We ran r2SCAN+rVV10 on Br4 Cl2 Rb2 Se1 (space group No. 139) and found that its formation energy per atom is -1.17 eV atom⁻¹.
When Mn1 Ni1 Rh6 (space group No. 123) is calculated with r2SCAN meta-GGA, the formation energy per atom is -0.09 eV atom⁻¹.
We ran r2SCAN meta-GGA on Au3 Ba1 Sr3 (space group No. 63) and found that its formation energy per atom is -0.66 eV atom⁻¹.
We ran r2SCAN meta-GGA on BaMg2Ge2 (space group P4/nmm) and found that its formation energy per atom is -0.52 eV atom⁻¹.
We ran r2SCAN meta-GGA on Cu10 La1 Ni2 (space group No. 69) and found that its formation energy per atom is -0.06 eV atom⁻¹.
We ran r2SCAN+rVV10 on Th4PSe2S (space group P2/m) and found that its formation energy per atom is -1.86 eV atom⁻¹.
We ran r2SCAN meta-GGA on Dy2O3 (space group P-3m1) and found that its formation energy per atom is -3.87 eV atom⁻¹. In the lab, Dy2O3 (Ia-3) shows a formation enthalpy of -1863.1 kJ/mol (298 K).
We ran r2SCAN meta-GGA on Pt4AgBi (space group F-43m) and found that its formation energy per atom is -0.05 eV atom⁻¹.
When Hf1 Zr1 (space group No. 12) is calculated with r2SCAN meta-GGA, the formation energy per atom is 0.01 eV atom⁻¹.
When Br6 K1 Mg1 Y1 (space group No. 163) is calculated with r2SCAN+rVV10, the formation energy per atom is -1.96 eV atom⁻¹.
When Rh1 Zn1 Zr6 (space group No. 148) is calculated with r2SCAN meta-GGA, the formation energy per atom is -0.22 eV atom⁻¹.
We ran r2SCAN+rVV10 on Cl12 Cs4 Ge3 Pb1 (space group No. 229) and found that its formation energy per atom is -1.63 eV atom⁻¹.
When KCeCoS3 (space group Cmcm) is calculated with r2SCAN meta-GGA, the formation energy per atom is -1.58 eV atom⁻¹.
We ran r2SCAN meta-GGA on In3 La2 Pt4 Si1 (space group No. 115) and found that its formation energy per atom is -0.88 eV atom⁻¹.
We ran r2SCAN meta-GGA on As2 Ga2 Mg1 (space group No. 10) and found that its formation energy per atom is -0.40 eV atom⁻¹.
When Au2 Pt1 Zn8 (space group No. 12) is calculated with r2SCAN meta-GGA, the formation energy per atom is -0.25 eV atom⁻¹.
When Ca12 Ga1 Zn6 (space group No. 204) is calculated with r2SCAN meta-GGA, the formation energy per atom is -0.19 eV atom⁻¹.
When C7H4BrNO3 (space group P21/c) is calculated with r2SCAN+rVV10, the formation energy per atom is -0.10 eV atom⁻¹.
When Ag5 Ga2 Sr2 (space group No. 123) is calculated with r2SCAN meta-GGA, the formation energy per atom is -0.20 eV atom⁻¹.
We ran r2SCAN+rVV10 on Ga2 Hg1 Se3 Te1 (space group No. 1) and found that its formation energy per atom is -0.53 eV atom⁻¹.
When Ir1 Mg1 P1 (space group No. 14) is calculated with r2SCAN meta-GGA, the formation energy per atom is -0.69 eV atom⁻¹.
We ran r2SCAN+U on Ca1 F5 Ti1 (space group No. 14) and found that its formation energy per atom is -3.92 eV atom⁻¹.
We ran r2SCAN+U on quadruple perovskite TmCu₃Mn₄O₁₂ and found that its formation energy per atom is -1.86 eV atom⁻¹.
We ran r2SCAN+rVV10 on K2AcScTe4 (space group P2/m) and found that its formation energy per atom is -1.57 eV atom⁻¹.
When Cu5PuBr12 (space group C2/m) is calculated with r2SCAN+rVV10, the formation energy per atom is -0.72 eV atom⁻¹.
We ran r2SCAN meta-GGA on Sc2ZrZn5 (space group I4/mmm) and found that its formation energy per atom is -0.32 eV atom⁻¹.
When Ag1 Au2 Ba6 P1 (space group No. 146) is calculated with r2SCAN meta-GGA, the formation energy per atom is -0.63 eV atom⁻¹.
When Pd15 Sb4 Y1 (space group No. 123) is calculated with r2SCAN meta-GGA, the formation energy per atom is -0.46 eV atom⁻¹.
We ran r2SCAN meta-GGA on Au10 Bi1 Ca1 (space group No. 47) and found that its formation energy per atom is -0.18 eV atom⁻¹.
We ran r2SCAN meta-GGA on Y2Ni2Sb (space group P4/mbm) and found that its formation energy per atom is -0.64 eV atom⁻¹.
When La2MgIn2 (space group C2/m) is calculated with r2SCAN meta-GGA, the formation energy per atom is -0.55 eV atom⁻¹.
We ran r2SCAN meta-GGA on Pd4 Sn4 Sr3 (space group No. 12) and found that its formation energy per atom is -0.75 eV atom⁻¹.